Simulation summary

With GGA-PBEsol, we obtain for the band of the torsion of CH3 bonded to N (mixed with the skeletal bend at Hf bonded to Ge and three N; 3 modes per cell) at the reacting site after the step Ge-H* + Hf(NMe2)4 → Ge-Hf(NMe2)3* + HNMe2 on dimerized Ge(100) slab (2×1 reconstruction, one terminal H per dimer atom) (1.3 nm² surface cell) (remark: not checked against measurements; the product may have lower forms) an IIR per cell (E ⊥ surface) of 13 km/mol.
With GGA-PBEsol, we obtain for the band of the Si-O stretch of OH bonded to Si (mixed with the bend of OH bonded to Si; motion of the slab's own bonds; 3 modes per cell) at the reacting site before the step O-H* + Mo(NtBu)2(NMe2)2 → O-Mo(NtBu)2(NMe2)* + HNMe2 on hydroxylated α-cristobalite SiO2(101) (single silanols, 4.9 OH/nm²) (1.6 nm² surface cell) (remark: not checked against measurements; rough, from few k-points) an integrated IR absorption intensity per cell, summed over both in-plane polarisations of 480 km/mol.